Computed values

We ran DFT-LDA on Pb substituting for Sb in alpha-Cs3Sb2Cl9 (P321) (1 in 4) and found that its substitutional energy is 0.1 eV.
We ran MACE-MPA-0 (machine-learned potential) on the neutral point defect Geᵢ in Sn₄GeSeTe₄ (Cm) (30-atom cell, chemical potentials of the pure elements) and found that its formation enthalpy is 1.5 eV.
When TiNbCuAl5 (P4/mmm) is calculated with r2SCAN meta-GGA, the cell length a is 3.798 Å and the cell length c is 8.559 Å.
We ran DFT (PBEsol) on GaSn₁₅Ge₁₆ (gallium tin germanide) (I4̄3m) and found that its cell length a is 12.17 Å.
When the point defect Cd_Al in chalcopyrite AlCuTe₂ (substituted fraction x = 1/8) is calculated with PBE+D3(BJ), the substitutional energy is 0.5 eV.
When Ag₃Ca₃As₂P (P6̄2m) is calculated with RPBE, the compression modulus is 56 GPa.
When the point defect Pb_Li in ilmenite NbLiO₃ (substituted fraction x = 1/8) is calculated with DFT (PBE), the total magnetization of the cell is 1 μB and the largest single-site spin moment (m_max) is 0.192 μB.
We ran PET-OMAD-S (machine-learned potential) on the neutral point defect v_Si in Pd₃PtSiGe₃ (Pm) (32-atom cell, chemical potentials of the pure elements) and found that its formation enthalpy is 1.5 eV.
We ran rSCAN on the neutral point defect Hᵢ in Na₂H (sodium hydride) (P3̄m1) (hydrogen-rich, 27 atoms/cell) (remark: doubtful: it includes the strain energy of another functional's geometry) and found that its formation enthalpy is -0.1 eV.
We ran r2SCAN meta-GGA on the (010) surface of NaNO2 (Imm2) (13.7 Å film) and found that its ionization energy is 6.6 eV.
When the point defect Ag_Sn in SnCd₂S₂Se (I4mm) (substituted fraction x = 1/5) is calculated with PET-OMAD-S (machine-learned potential), the substitutional energy is 0.6 eV.
When LiAgTa2O6 (R32) is calculated with r2SCAN meta-GGA, the compression modulus is 164 GPa.